DFT results

We ran r2SCAN+rVV10 on amorphous Al90Mg10 oxynitride with 50% N (remark: a learned potential made the glass) and found that its specific heat capacity in the harmonic approximation at 500 K is 1.01 J g⁻¹ K⁻¹ and its specific heat capacity in the harmonic approximation at 600 K is 1.07 J g⁻¹ K⁻¹.
When amorphous Si82B18 oxynitride with 25% N is calculated with r2SCAN+rVV10 (remark: a learned potential made the glass; the cells have voids), the specific heat capacity in the harmonic approximation at 500 K is 1.00 J g⁻¹ K⁻¹ and the specific heat capacity in the harmonic approximation at 600 K is 1.07 J g⁻¹ K⁻¹.